DFT results

crystal & system & method & remark & result \\
\hline
(0001)-oriented β-Si$_{3}$N$_{4}$ with 6.0 NH$_{2}$ and 6.0 NH surface species per nm² & band of the C-H stretch of CH2 bonded to two C (the higher in wavenumber of 2 such; one mode per cell) at the reacting site after the step Ru(chd)(CO)3 → Ru(chd)(CO)2* + CO (chd = 1,3-cyclohexadiene), 1.5 nm² cell & rev-vdW-DF2 & the product may have lower forms & average interatomic distance in the bonds that stretch 1.103 angstrom \\
α-cristobalite SiO2(101) with 4.9 single silanols per nm² & band of the Si-O stretch of OH bonded to Si (the higher in wavenumber of 2 such; one mode per cell) at the reacting site before the step O-Hf(C5H5)(NMe2)2* → O-HfH(C5H5)(NMe2)* + MeN=CH2 (earlier: HfCp(NMe2)3 binds at O-H and loses NMe2 as HNMe2), 1.6 nm² cell & r²SCAN+rVV10 & - & average interatomic distance in the bonds that stretch 1.609 angstrom; axial component of the bond's Cartesian interatomic force constant 27.8 eV/Å²; contribution of the assigned motion to the band 77 % \\
amorphous InGaZnO4 with 6.9 OH per nm² & band of the Al-O stretch of O bonded to Al, Ga and In (mixed with the In-O stretch of O bonded to Al, Ga and In; one mode per cell) at the reacting site before the step O-AlMe(OiPr)* + H2O → O-Al(OH)(OiPr)* + CH4 (earlier: AlMe2(OiPr) monomer binds at O-H and loses Me as CH4), 1.2 nm² cell & rev-vdW-DF2 & one small patch, and a learned potential made the glass & average interatomic distance in the bonds that stretch 1.799 angstrom \\
bare α-Al2O3(0001) & band of the symmetric Mo-F stretch of F bonded to Mo (mixed with the Al-O stretch of O bonded to three Al and Mo; one mode per cell) at the reacting site after the step MoF6 → MoF5* + F*, 1.4 nm² cell & HSE06-D3(BJ) & the product may have lower forms & average interatomic distance in the bonds that stretch 1.831 angstrom \\